First-principles data

formula  symmetry  system  method  calculated minimum direct band gap [eV]
CdHg₂Zn₃Se₆  Pmm2  -  HSE  1.181
RbK₂LaCl₆  R3  -  r2SCANh  6.728
Hf₂GeN₄  I4̄2d  -1.2% [001] uniaxial strain  r2SCAN+D3(BJ)-ATM+SOC  2.054
PO₂  Im3̄  -  RS-DDH  6.481